Calculated properties

* bilayer of PtSSe (Se-Pt-S from the bottom) on PtSSe (S-Pt-Se from the bottom) in AbC CaB stacking, site order: bottom to top, uppercase = anion: rev-vdW-DF2 (remark: not checked against measurements; sensitive to the choice of valence shells) relative energy with respect to AbC AbC stacking 92.57 meV per unit cell, interlayer spacing d (between the facing atomic planes) 3.737 Å
* AbC CaB-stacked ZrSSe on PtSe₂, with ZrSSe ordered S-Zr-Se from the bottom, bottom-up stacking notation, uppercase anions, strained into a commensurate 1×1 cell: r²SCAN+rVV10 (remark: not checked against measurements) relative energy with respect to AbC AbC stacking 86.65 meV per unit cell, interlayer spacing d (between the facing atomic planes) 3.672 Å, potential step (top vacuum minus bottom vacuum) -160.5 mV
* a bilayer of BiTeI (I-Bi-Te from the bottom) on BiTeI (Te-Bi-I from the bottom) in AbC BcA stacking, sites lettered from the bottom, anions in capitals: DFT-LDA (remark: not checked against measurements) relative energy with respect to AbC AbC stacking 6.72 meV per unit cell, interlayer spacing d (between the facing atomic planes) 3.140 Å, interlayer shear frequency ωS in the rigid-layer model 10.8 cm^-1, interlayer breathing mode of rigid layers 23.1 cm^-1
* parallel bilayer of CdI₂-type ZnBr₂ on ZrSe₂ in AbC BcA stacking, bottom-up stacking notation, uppercase anions, strained into a commensurate 1×1 cell: HSE06-D3(BJ) on r²SCAN+rVV10 geometries (remark: not checked against measurements; sensitive to the layer spacing, which this method didn't relax) relative energy with respect to AbC AbC stacking 16.09 meV per unit cell
* parallel bilayer ZnI₂ (CdI₂ prototype) in the laterally shifted AbC BcA stacking, site order: bottom to top, uppercase = anion: optB86b-vdW (remark: not checked against measurements; sensitive to the choice of valence shells) relative energy with respect to AbC AbC stacking 5.68 meV per unit cell, interlayer spacing d (between the facing atomic planes) 3.522 Å
* ZrSSe(S-Zr-Se)/SnS₂ in AbC BcA stacking, ZrSSe on top and its atoms listed from the bottom, bottom-up stacking notation, uppercase anions, strained into a commensurate 1×1 cell: r²SCAN+rVV10 (remark: not checked against measurements) relative energy with respect to AbC AbC stacking 14.25 meV per unit cell, interlayer spacing d (between the facing atomic planes) 3.114 Å, potential step (top vacuum minus bottom vacuum) 0.4 mV, interlayer shear frequency ωS in the rigid-layer model 14.0 cm^-1, interlayer breathing mode of rigid layers 32.5 cm^-1, sheet density of electrons donated by the lower layer to the upper layer -1.46 ×10¹² cm⁻²
* parallel bilayer of CdI2-type PbCl2 in AbC CaB stacking, site order: bottom to top, uppercase = anion: HSE06-D3(BJ) on r²SCAN+rVV10 geometries (remark: not checked against measurements; sensitive to the layer spacing, which this method didn't relax) relative energy with respect to AbC AbC stacking 105.00 meV per unit cell
* parallel bilayer ZnCl₂ (CdI₂ prototype) in the laterally shifted AbC BcA stacking, site order: bottom to top, uppercase = anion: optB86b-vdW (remark: not checked against measurements) relative energy with respect to AbC AbC stacking 1.12 meV per unit cell, interlayer spacing d (between the facing atomic planes) 3.094 Å, interlayer shear frequency ωS in the rigid-layer model 16.7 cm^-1, interlayer breathing mode of rigid layers 36.8 cm^-1